Calculated properties

Task: estimate the r2SCAN result for SmMgPd in P-62m.
Answer: V/N 22.4 A^3/atom

Q: What does a learned potential, on slabs that it relaxed and DFT didn't give for NaCo3O6 in C2/m?
A: The weighted surface energy ⟨γ⟩ from the Wulff construction (slabs optimised with an ML potential, not with DFT) is 0.87 J/m^2, the Wulff area fraction of the main facet family from slabs relaxed with a machine-learning potential but not with DFT is 43 %, the Wulff shape flatness (MLIP-relaxed slabs, no DFT relaxation) is 2.161, the equilibrium morphology elongation (slabs optimised with an ML potential, not with DFT) is 1 and the Wulff shape sphericity (MLIP-relaxed slabs, no DFT relaxation) is 0.82.

Task: estimate the r2SCAN+U result for perovskite YVO3 in Pnma.
Answer: mass per unit volume 5.53 g cm⁻³

Task: estimate the r2SCAN+rVV10 result for BiInTe2 in R-3m.
Answer: shear elastic modulus 24 GPa and Young's modulus of elasticity 60 GPa

Task: estimate the r2SCAN result for TmFeAl in Amm2.
Answer: rms Fermi velocity 2.56 10⁵ m/s, ωp,a 1.74 eV, ωp (E ∥ b) 2.57 eV and plasma frequency ωp along c 2.45 eV

Q: What does r2SCAN give for the (123) facet of La3Zn2Ga9 in Immm?
A: The surface energy σ is 0.80 J/m^2.

Q: What does r2SCAN+rVV10 give for the (211) facet of cubic ThTaN3 (remark: perhaps lowered by a distortion)?
A: The surface energy σ is 1.24 J/m^2.

Q: What does r2SCAN+rVV10 give for the (11-22) facet of ordered ThMg1.5Cd0.5 in P63/mmc?
A: The surface energy σ is 1.22 J/m^2.

Q: What does r2SCAN give for CeIrSi2 in Cmcm?
A: The shear elastic modulus is 55 GPa and the Young's modulus of elasticity is 144 GPa.

Task: estimate the r2SCAN result for Zr5TaSi4 in P4/m.
Answer: bulk modulus B 150 GPa

Q: What does HSE06 (on a learned potential's structures, which DFT didn't relax again where its forces were small, with any size correction from that potential's own relaxations, and in HSE06's lattice) give for trirutile Al2TeO6 (ion: O, by: vacancy, directions: 3) (remark: here with no correction for the supercell's size)?
A: The HSE06 migration energy for three-dimensional vacancy-mediated O diffusion is 2.48 eV.

Q: What does r2SCAN give for CuTaO3 in C2/m?
A: The mass per unit volume is 7.07 g cm⁻³, the energy relative to competing phases is 42 meV/atom and the atomisation energy per atom is 6.35 eV per atom.

Q: What does RPBE give for the (011) surface of Sc3Mn2Ga6 in Pnma?
A: The ΔE_H (RPBE) is -0.63 eV.

Task: estimate the r2SCAN, against HSE06's band edges result for a Nb_Si center in open-framework silicon (Si24).
Answer: depth of the donor charge transition level from the CBM 0.66 eV, acceptor ionisation energy (EA − EV) 0.74 eV and ionization energy of the deepest defect level, measured from the nearer band edge 0.37 eV

Task: estimate the r2SCAN+U, at the ground state's structure result for Gd3Si2O8Br in Ima2.
Answer: predicted Ce³⁺ 5d level position below the host CBM -0.13 eV

Q: What does band alignment (HSE06, as a correction to r2SCAN+rVV10) give for the (001) surface of Cu2CdSnTe4 in I-42m?
A: The lowest barrier to carrier injection from silicon with the HSE06 hybrid functional is -0.50 eV, the HSE06 hole injection barrier from silicon at the most stable surface is -0.50 eV and the CBO vs Si (HSE06, most stable facet) is 0.06 eV.

Task: estimate the r2SCAN result for Zr4BC3 in Pm-3m (spin polarization neglected).
Answer: V/N 13.4 A^3/atom

Q: What does r2SCAN give for LiGdCu2Sb2 in P-3m1?
A: The shear elastic modulus is 38 GPa and the Young's modulus of elasticity is 98 GPa.

Q: What does r2SCAN+rVV10 give for the (111) surface of OsAl3 in P42/mnm?
A: The workfunction is 4.39 eV.

Q: What does the study of a defect (r2SCAN, against HSE06's band edges) give for a Cr_Cu center in Cu2ZnSiTeSe3 in Cm?
A: The defect formation energy for a midgap Fermi level, minimized over the allowed atomic chemical potentials is 1.67 eV.

Task: estimate the HSE06+D3 result for MgGa2Se2S2 in R-3m.
Answer: calculated Eg 2.51 eV

Task: estimate the r2SCAN result for NdP3O9·3H2O in P-6.
Answer: mass per unit volume 3.09 g cm⁻³ and energy relative to competing phases 34 meV/atom

Task: estimate the r2SCAN+rVV10 result for BaSnS3 in Pnma.
Answer: shear elastic modulus 30 GPa and Young's modulus of elasticity 76 GPa

Q: What does LDA give for the (112) facet of tetragonal pentatungsten trisilicide?
A: The surface energy σ is 2.69 J/m^2.